Calculated properties

Task: estimate the r²SCAN result for Y6Ir5Au (Cmmm).
Answer: mean Bader basin volume (Y) 13.9 Å³, mean Bader basin volume (Ir) 27.1 Å³ and mean Bader basin volume (Au) 25.9 Å³

Task: estimate the r²SCAN shifted to the HSE06 gap result for Li2TaN2F (Pmmn).
Answer: onset of direct absorption at 1 per μm 2.80 eV, computed onset above band gap 0.04 eV, onset of direct absorption at 10 per μm 3.76 eV, direct absorption at 589 nm 0.00 per μm and efficiency of an ideal solar cell 0.5 μm thick by direct absorption 6.9 %

Q: What does r²SCAN give for La2Ti2O5S2 (I4/mmm)?
A: The distance to the next valence band is 0.00 eV.

Task: estimate the r²SCAN+rVV10 result for Cs2Tl2HgSe4 (P-1).
Answer: band centre from the valence band top (filled shells, Hg 5d) -7.16 eV, electrons per atom (filled shells, Se 4p) 4.7 and band centre from the valence band top (filled shells, Se 4p) -1.97 eV

Q: What does r²SCAN give for PdInSb (F-43m)?
A: The colour CIELAB (L*) is 81, the colour CIELAB (a*) is -3, the colour CIELAB (b*) is -3 and the colour CIELAB (C*) is 4.

Q: What does r²SCAN give for La8CoAu2 (C2/m)?
A: The states at the Fermi level is 0.98 per eV per atom.

Q: What does r²SCAN shifted to the HSE06 gap give for AgMnPaS4 (Imma)?
A: The computed onset above band gap is 0.19 eV, the onset of direct absorption at 10 per μm is 2.30 eV, the direct absorption at 589 nm is 2.0 per μm and the efficiency of an ideal solar cell 0.5 μm thick by direct absorption is 20.3 %.

Q: What does r²SCAN give for MgV4GaC2 (P-6m2)?
A: The quadrupole coupling size (Ga) is 55.0 MHz, the highest NQR line (Ga) is 27.5 MHz, the field gradient Vzz (C) is 0.17 ×10²¹ V/m² and the field gradient's asymmetry (C) is 0.00.